First-principles data

formula & symmetry & case & theory & remark & WF [eV] \\
\hline
AlGaInSb$_{3}$(1 1 0) slab & Amm2 & 8.2 Å thin film & DFT-HSE06 & doubtful: the cells may differ in a second way, such as a distortion that only some of them made, so their differences needn't come from the stated change & 4.40 \\
In$_{2}$ScZn(0 0 1) slab & Cmcm & 12.4 Å thin film & DFT-r2SCAN & - & 3.98 \\
MoPt4 & I4/mmm & (110) surface, 5.8 Å film & r2SCAN+SOC & - & 5.25 \\
AgAl$_{3}$(1 0 0) slab & Pmmn & 8.7 Å thin film & DFT-PBEsol & - & 4.05 \\
ruthenium monosulfide & - & isolated sheet & DFT-r2SCAN & doubtful & 4.76 \\
IrAl3 & Pnma & (110) surface, 7.8 Å film & DFT-PBEsol & - & 4.36 \\
AgIn$_{4}$(1 1 0) slab & I4/mmm & 9.3 Å thin film & DFT-HSE06 & - & 4.00 \\
AlCoHf(10$\bar{1}$0) slab & P$\bar{6}$2m & 11.8 Å thin film & SCAN+rVV10 & - & 4.16 \\